## AlFe$_2$YSr$_2$O$_7$ (space group Ima2)
DFT-r2SCAN results
velocity of the slowest spin waves: 5.6 km/s

## BiTi$_2$ (space group I4/mmm)
DFT-r2SCAN results
velocity of the slowest spin waves: 6.8 km/s